Simulation summary

According to r2SCAN shifted to the HSE06 gap, YPdF7 (P21/c) has a long-wavelength refractive index of 1.69, a high-frequency dielectric constant of 2.84, a n(589 nm) of 1.72, a long-wavelength Δn of 0.016, a birefringence at a wavelength of 589 nm of 0.017 and a V_d of 29.
According to r2SCAN+rVV10 shifted to the HSE06 gap, trigonal Li2Hf(BO3)2 (P-3, no. 147) has a long-wavelength refractive index of 1.70, a high-frequency dielectric constant of 2.88, a n(589 nm) of 1.72, a long-wavelength Δn of 0.059, a birefringence at a wavelength of 589 nm of 0.061 and a V_d of 59.
At the r2SCAN+U shifted to the HSE06 gap level, Cr4Si4O13 (P-1) shows a long-wavelength refractive index of 1.85, a high-frequency dielectric constant of 3.44, a n(589 nm) of 1.92, a long-wavelength Δn of 0.129, a birefringence at a wavelength of 589 nm of 0.224 and a V_d of 8.7.
According to r2SCAN+rVV10 shifted to the HSE06 gap, monoclinic C10H17NO3 (P2_1, no. 4) has a long-wavelength refractive index of 1.59, a high-frequency dielectric constant of 2.54, a n(589 nm) of 1.61, a long-wavelength Δn of 0.082, a birefringence at a wavelength of 589 nm of 0.087 and a V_d of 66.
At the r2SCAN+rVV10 shifted to the HSE06 gap level, monoclinic K3Pr2AcSe6 (C2/m, no. 12) shows a long-wavelength refractive index of 2.25, a high-frequency dielectric constant of 5.07, a n(589 nm) of 2.40, a long-wavelength Δn of 0.124, a birefringence at a wavelength of 589 nm of 0.167 and a V_d of 11.
According to r2SCAN shifted to the HSE06 gap, NaCu2(SeO4)2(OH)2 (C2/m) has a long-wavelength refractive index of 2.00, a high-frequency dielectric constant of 4.01, a n(589 nm) of 2.35, a long-wavelength Δn of 0.348, a birefringence at a wavelength of 589 nm of 0.882 and a photon energy at which the direct absorption coefficient reaches 1 μm⁻¹ of 2.17 eV.
According to r2SCAN+rVV10 shifted to the HSE06 gap, orthorhombic Ag(HF2)2 (Fddd, no. 70) has a long-wavelength refractive index of 1.66, a high-frequency dielectric constant of 2.76, a n(589 nm) of 1.75, a long-wavelength Δn of 0.477, a birefringence at a wavelength of 589 nm of 0.644 and a photon energy at which the direct absorption coefficient reaches 1 μm⁻¹ of 3.17 eV.
At the r2SCAN+rVV10 shifted to the HSE06 gap level, triclinic C18H12F3NO3 (P-1, no. 2) shows a long-wavelength refractive index of 1.79, a high-frequency dielectric constant of 3.20, a n(589 nm) of 1.87, a long-wavelength Δn of 0.395, a birefringence at a wavelength of 589 nm of 0.517 and a V_d of 11.
According to r2SCAN+U shifted to the HSE06 gap, monoclinic MgMnSi2O6 (C2/c, no. 15) has a long-wavelength refractive index of 1.65, a high-frequency dielectric constant of 2.73, a n(589 nm) of 1.67, a long-wavelength Δn of 0.011, a birefringence at a wavelength of 589 nm of 0.011 and a V_d of 65. Experiment gives MgMnSi2O6 (kanoite, P21/c) a refractive index of 1.715 (at 589 nm, least principal value, natural, Mn1.02Mg0.88Fe0.10).
At the r2SCAN shifted to the HSE06 gap level, orthorhombic Ca2HfS4 (Cmmm, no. 65) shows a long-wavelength refractive index of 2.27, a high-frequency dielectric constant of 5.17, a n(589 nm) of 2.41, a long-wavelength Δn of 0.159, a birefringence at a wavelength of 589 nm of 0.228 and a photon energy at which the direct absorption coefficient reaches 1 μm⁻¹ of 2.80 eV.
At the r2SCAN+U shifted to the HSE06 gap level, Sr2TmWO6 (C2/m) shows a long-wavelength refractive index of 2.11, a high-frequency dielectric constant of 4.45, a n(589 nm) of 2.19, a long-wavelength Δn of 0.031, a birefringence at a wavelength of 589 nm of 0.058 and a photon energy at which the direct absorption coefficient reaches 1 μm⁻¹ of 2.80 eV.
According to r2SCAN+U shifted to the HSE06 gap, trigonal CrVWO6 (P-31c, no. 163) has a long-wavelength refractive index of 2.40, a high-frequency dielectric constant of 5.76, a n(589 nm) of 2.56, a long-wavelength Δn of 0.108, a birefringence at a wavelength of 589 nm of 0.100 and a photon energy at which the direct absorption coefficient reaches 1 μm⁻¹ of 2.29 eV.
According to r2SCAN+rVV10 shifted to the HSE06 gap, monoclinic C6H7N3 (P2_1/c, no. 14) has a long-wavelength refractive index of 1.74, a high-frequency dielectric constant of 3.02, a n(589 nm) of 1.79, a long-wavelength Δn of 0.406, a birefringence at a wavelength of 589 nm of 0.477 and a V_d of 20.
According to r2SCAN+U shifted to the HSE06 gap, orthorhombic ZnNiPt2O6 (Cmmm, no. 65) has a long-wavelength refractive index of 2.65, a high-frequency dielectric constant of 7.00, a n(589 nm) of 2.83, a long-wavelength Δn of 0.107, a birefringence at a wavelength of 589 nm of 0.157 and a V_d of 10.
According to r2SCAN+rVV10 shifted to the HSE06 gap, monoclinic BaHCl3 (P2_1/c, no. 14) has a long-wavelength refractive index of 1.72, a high-frequency dielectric constant of 2.97, a n(589 nm) of 1.75, a long-wavelength Δn of 0.134, a birefringence at a wavelength of 589 nm of 0.143 and a V_d of 46.
According to r2SCAN shifted to the HSE06 gap, monoclinic Pu2(CN2)3 (C2/m, no. 12) has a long-wavelength refractive index of 2.14, a high-frequency dielectric constant of 4.58, a n(589 nm) of 2.24, a long-wavelength Δn of 0.720, a birefringence at a wavelength of 589 nm of 0.842 and a photon energy at which the direct absorption coefficient reaches 1 μm⁻¹ of 2.76 eV.
According to r2SCAN shifted to the HSE06 gap, triclinic lutetium pyrogermanate (P-1, no. 2) has a long-wavelength refractive index of 1.87, a high-frequency dielectric constant of 3.50, a n(589 nm) of 1.90, a long-wavelength Δn of 0.026, a birefringence at a wavelength of 589 nm of 0.026 and a V_d of 53.
According to r2SCAN shifted to the HSE06 gap, Pr2ZrS5 (Pnma) has a long-wavelength refractive index of 2.80, a high-frequency dielectric constant of 7.86, a n(589 nm) of 3.07, a long-wavelength Δn of 0.096, a birefringence at a wavelength of 589 nm of 0.160 and a photon energy at which the direct absorption coefficient reaches 1 μm⁻¹ of 2.40 eV.
According to r2SCAN shifted to the HSE06 gap, monoclinic Li3ZrV2Se6 (C2/m, no. 12) has a long-wavelength refractive index of 2.96, a high-frequency dielectric constant of 8.79, a n(589 nm) of 3.01, a long-wavelength Δn of 0.731, a birefringence at a wavelength of 589 nm of 0.547 and a photon energy at which the direct absorption coefficient reaches 1 μm⁻¹ of 1.26 eV.
At the r2SCAN+rVV10 shifted to the HSE06 gap level, orthorhombic Ba2InAlSe5 (Cmc2_1, no. 36) shows a long-wavelength refractive index of 2.47, a high-frequency dielectric constant of 6.08, a n(589 nm) of 2.70, a long-wavelength Δn of 0.072, a birefringence at a wavelength of 589 nm of 0.073 and a photon energy at which the direct absorption coefficient reaches 1 μm⁻¹ of 2.21 eV.
At the r2SCAN+rVV10 shifted to the HSE06 gap level, rhombohedral Cs3PbIn3Br8 (R-3m, no. 166) shows a long-wavelength refractive index of 1.91, a high-frequency dielectric constant of 3.64, a n(589 nm) of 1.98, a long-wavelength Δn of 0.014, a birefringence at a wavelength of 589 nm of 0.016 and a V_d of 16.
At the r2SCAN+U shifted to the HSE06 gap level, rhombohedral TaNbV2O6 (R3, no. 146) shows a long-wavelength refractive index of 2.83, a high-frequency dielectric constant of 7.99, a n(589 nm) of 3.38, a long-wavelength Δn of 0.246, a birefringence at a wavelength of 589 nm of 0.569 and a photon energy at which the direct absorption coefficient reaches 1 μm⁻¹ of 1.50 eV.
At the r2SCAN+U shifted to the HSE06 gap level, rhombohedral FrNiAsO4 (R-3, no. 148) shows a long-wavelength refractive index of 1.77, a high-frequency dielectric constant of 3.13, a n(589 nm) of 1.80, a long-wavelength Δn of 0.022, a birefringence at a wavelength of 589 nm of 0.025 and a V_d of 41.
According to r2SCAN+rVV10 shifted to the HSE06 gap, monoclinic CsNI (C2/m, no. 12) has a long-wavelength refractive index of 1.60, a high-frequency dielectric constant of 2.55, a n(589 nm) of 1.62, a long-wavelength Δn of 0.058, a birefringence at a wavelength of 589 nm of 0.060 and a V_d of 32.